Calculated properties

Au3Cu4PdSn4 in Amm2, orthorhombic, uniaxially strained by -1.5% along [100] / PBEsol / volume: 17.2 Å³/atom
Ge4SSe3 in Pm, monoclinic / GLLB-SC (remark: doubtful) / hole mass (harmonic mean over directions): 0.607 m_e
HfSi2Zr in P21/m, monoclinic / PBEsol / density: 7.968 g/cm³ / mean distance to the nearest neighbour: 2.578 Å / lattice constant a: 5.239 Å / lattice constant b: 3.766 Å / lattice constant c: 6.883 Å / β of the conventional cell: 90.20 °
Al4AsP2Sb in Cm, monoclinic / MACE-MPA-0 (machine-learned potential) / energy of formation: -0.44 eV/atom
AlAs2Ga in P-4m2, tetragonal, -1.5% (001) biaxial strain / PBEsol (remark: doubtful) / mean electronic relative permittivity: 11.55
LaNaOS in P4/nmm, tetragonal / PBE+D3(BJ) / energy of formation: -2.39 eV/atom
O6PbSc2Ti in R32, rhombohedral / MACE-MPA-0 (machine-learned potential) (remark: without LO-TO splitting) / top optical phonon: 697 cm-1
AsI3, sheet / WC / calculated smallest direct gap: 2.300 eV